## HfV3S6 (space group R-3)
GGA-PBEsol results
G$_H$: 39.25 GPa
Hill-averaged Young's modulus: 96.88 GPa
single-crystal elastic constant C11: 94.89 GPa
single-crystal elastic constant C12: 30.35 GPa
single-crystal elastic constant C13: 41.21 GPa
single-crystal elastic constant C33: 146.3 GPa

## ZnZr$_2$ (space group P6$_3$/mmc)
r²SCAN results
V/N: 20 A^3/atom

## ordered Rb$_{0.5}$Na$_{0.5}$ZnAs (space group P4mm)
BLYP results
V/N: 27 A^3/atom

## AsFO (space group Pna2$_1$), +3% uniaxial deformation along [001]
HSE06+D3(BJ) results
calculated band gap: 5.4 eV